First-principles data

At the BEEF-vdW (VASP) level, O-covered Ru(0001) prepared by dosing 1000 L of O2 at 224 K shows an adsorption energy E_ads of the final O adatoms of -1.30 eV and an average O adsorption energy of -2.15 eV. According to the mean of r2SCAN and BEEF-vdW, oxygen on a monolayer of Pt on Ru(0001), after 30 L of O2 at 400 K has an adsorption energy E_ads of the final O adatoms of -0.37 eV and an average O adsorption energy of -0.31 eV.